Computed values

Task: estimate the PBEsol result for the band of the O-H stretch of hydrogen-bonded OH bonded to two Hf (the lower in wavenumber of 2 such; one mode per cell) at the reacting site after the step O-HfCl3* + H2O → O-HfCl2(OH)* + HCl (earlier: HfCl4 binds at O-H and loses Cl as HCl) on OH-terminated amorphous HfO2 (6.7 OH nm⁻²) (1.2 nm² supercell) (remark: not checked against measurements; one small patch, and a learned potential made the glass; the product may have lower forms; rough, from few k-points).
Answer: IR intensity per cell summed over both in-plane directions 1300 km/mol

Q: What does rev-vdW-DF2 give for the band of the antisymmetric C-H stretch of CH3 bonded to Pt (6 modes per cell) at the reacting site after the step Pt(MeCp)Me3 → C9H15Pt* + H* (Pt(MeCp)Me3 dissociates at a C-H bond of the ring's methyl) on Ru(0001), with a quarter layer of O in hcp hollows (2×2) (1.0 nm² supercell) (remark: not checked against measurements; the product may have lower forms)?
A: The infrared intensity per cell for polarization perpendicular to the surface is 40 km/mol.

Task: estimate the PBEsol result for the band of the wag of OH2 bonded to La (mixed with the rock of OH2 bonded to La; one mode per cell) at the reacting site before the step La-O-H* + HfCl4 → La-O-HfCl3* + HCl (earlier: LaCp3 binds at O-H and loses Cp as CpH, then H2O replaces the grafted group's Cp with OH, releasing CpH (twice)) on α-cristobalite SiO2(101) with a single-silanol density of 4.9 nm⁻² (1.6 nm² supercell) (remark: not checked against measurements; other bonds also changed, which the equation doesn't show; less sure, as it couples to atoms that were held).
Answer: infrared intensity per cell for polarization perpendicular to the surface 7.0 km/mol

Task: estimate the r2SCAN+rVV10 result for the band of the symmetric Mo-Cl stretch of Cl bonded to three Mo (mixed with the symmetric W-Cl stretch of Cl bonded to Mo and W; one mode per cell) at the reacting site after the step WCl5 → WCl4* + Cl* on Mo(110) with no preadsorbed species (1.1 nm² supercell) (remark: not checked against measurements; the product may have lower forms).
Answer: infrared intensity per cell for polarization perpendicular to the surface 3.2 km/mol

Task: estimate the r2SCAN+rVV10 result for the band of the bend of SnH bonded to three Si (2 modes per cell) at the reacting site after the step AsH3(g) → AsH2* + H* (at the two atoms of one dimer (bare Si and bare Sn)) on clean Si(001)-2×1 (2.4 nm² cell) (remark: not checked against measurements; the product may have lower forms).
Answer: infrared intensity per cell for polarization perpendicular to the surface 0.3 km/mol

Q: What does PBEsol give for the band of the antisymmetric deformation of CH3 bonded to Si and W (mixed with the umbrella of CH3 bonded to N; the higher in wavenumber of 2 such; 2 modes per cell) at the reacting site after the step SiMe3(NMe2) → SiMe3* + NMe2* on W(110) with no preadsorbed species (1.1 nm² supercell) (remark: not checked against measurements; the product may have lower forms)?
A: The infrared intensity per cell for polarization perpendicular to the surface is 4.4 km/mol.

Q: What does r2SCAN+rVV10 give for the band of the antisymmetric C-H stretch of CH3 bonded to N (the 2nd highest in wavenumber of 3 such; 4 modes per cell) at the reacting site after the step N-H* + Hf(NMe2)4 → N-Hf(NMe2)3* + HNMe2 on β-Si3N4(10-10) functionalized with NH2 at 4.5/nm² and NH at 4.5/nm² (1.3 nm² supercell) (remark: not checked against measurements; the product may have lower forms)?
A: The infrared intensity per cell for polarization perpendicular to the surface is 55 km/mol.

Q: What does PBEsol give for the band of the up-and-down vibration of H bonded to three Rh (4 modes per cell) at the reacting site after the step SiH3* → SiH2* + H* (earlier: SiH4 dissociates at its bond to H) on Rh(111) with no preadsorbed species (1.0 nm² supercell) (remark: not checked against measurements; two H had left the Si atom beforehand, which the equation doesn't show; the product may have lower forms)?
A: The infrared intensity per cell for polarization perpendicular to the surface is 0.1 km/mol.

Task: estimate the PBEsol result for the band of the bend of CH bonded to two C and Ru (mixed with the C-C stretch of CH bonded to two C and Ru; the highest in wavenumber of 6 such; 2 modes per cell) at the reacting site after the step RuCp2 → Ru(C5H5)* + C5H5* on Ir(111) with no preadsorbed species (1.0 nm² supercell) (remark: not checked against measurements; the product may have lower forms).
Answer: infrared intensity per cell for polarization perpendicular to the surface 0.0 km/mol

Task: estimate the PBEsol result for the band of the antisymmetric C-H stretch of CH3 bonded to Si (the higher in wavenumber of 2 such; 2 modes per cell) at the reacting site after the step SiMe3(NMe2) → SiMe3* + NMe2* on bare Al(111) (1.1 nm² cell) (remark: not checked against measurements; the product may have lower forms).
Answer: infrared intensity per cell for polarization perpendicular to the surface 0.4 km/mol

Q: What does rev-vdW-DF2 give for the band of the twist of CH2 bonded to two C (one mode per cell) at the reacting site after the step O-H* + Si(nPr)Cl3 → O-Si(nPr)Cl2* + HCl on hydroxylated α-Al2O3(0001) with a bridging OH density of 15.3 nm⁻² (1.4 nm² supercell) (remark: not checked against measurements; the product may have lower forms)?
A: The infrared intensity per cell for polarization perpendicular to the surface is 0.0 km/mol.

Task: estimate the r2SCAN+rVV10 result for the band of the antisymmetric deformation of CH3 bonded to C (6 modes per cell) at the reacting site before the step O-SiH2(NHtBu)* + H2O → O-SiH2(OH)* + tBuNH2 (earlier: SiH2(NHtBu)2 binds at O-H and loses NHtBu as tBuNH2) on amorphous InGaZnO4 with 6.9 OH per nm² (1.2 nm² cell) (remark: not checked against measurements; one small patch, and a learned potential made the glass).
Answer: infrared intensity per cell for polarization perpendicular to the surface 11 km/mol